With r2SCAN+rVV10 on rev-vdW-DF2 geometries, we obtain for an ordered monolayer of the sulfonic acid C4H10O3S (R-SO3H → RSO3* + H*, R = butyl, H* on a surface anion) on bare anatase TiO2(101) (remark: this kind of calculation missed its lab check) a molecular areal density of lowest energy per molecule (candidates 2.58, 3.45 and 5.17) of 2.58 molecules/nm².